Within optB88-vdW, In3Sc2Zn3 in Pmmm is found to have an electronic density of states near the Fermi level (within about 0.4 eV) of 0.490 states/eV per atom. Within TASK, cadmium on the silver site (Cd_Ag) (next to 9 Ag and 5 Sc) in Ag3Sc2 in I4/mmm (1 in 15) is found to have an electronic density of states near the Fermi level (within about 0.4 eV) of 0.542 states/eV per atom. Magnesium on the silver site (Mg_Ag) (site 1 of 2) in Ag6InSb in P-6m2 (1 in 18) was studied in r2SCAN, where its electronic density of states near the Fermi level (within about 0.4 eV) equals 0.281 states/eV per atom. A neutral lanthanum-on-gold antisite (La_Au) (4-fold site) in Au3La2RhZn4 in P-4m2 (30-atom cell) was studied in r2SCAN, where its electronic density of states near the Fermi level (within about 0.4 eV) equals 0.582 states/eV per atom. Within r²SCAN-L, LaMg4Sr3 in P4/mmm is found to have an electronic density of states near the Fermi level (within about 0.4 eV) of 0.947 states/eV per atom. Ge6MoTi2 in C222 was studied in PBEsol, where its electronic density of states near the Fermi level (within about 0.4 eV) equals 0.365 states/eV per atom. Within r²SCAN+D3(BJ), Zn substituting for Pt (site 3 of 4) in Nb2Pt9Al in P4/mmm (1 in 18) is found to have an electronic density of states near the Fermi level (within about 0.4 eV) of 0.712 states/eV per atom. Within HSE06, iridium on the cobalt site (Ir_Co) in C15 Co2Ti in Fd-3m (1 in 16) is found to have an electronic density of states near the Fermi level (within about 0.4 eV) of 0.889 states/eV per atom.